r2SCAN+rVV10 run on film of cementite-type Cr3C(010) on hexagonal AlN(10-10) finished: shortest nearest-neighbour distance across the interface = 1.89 angstrom, interface dipole potential step ΔV = 0.720 eV
r2SCAN+rVV10 run on film of anti-ThCr2Si2-type Gd2BiO2(101) on orthorhombic ZnSiN2(010) finished: shortest nearest-neighbour distance across the interface = 1.66 angstrom, interface dipole potential step ΔV = -1.99 eV
r2SCAN+rVV10 run on Pm-3m SrTiO3(100) on P21/m TiS3(001), fit 3 finished: shortest nearest-neighbour distance across the interface = 3.14 angstrom
r2SCAN+rVV10 run on film of Chevrel-phase Mo3Te4(01-12) on rhombohedral RbTmS2(0001) finished: shortest nearest-neighbour distance across the interface = 3.49 angstrom, interface dipole potential step ΔV = 3.49 eV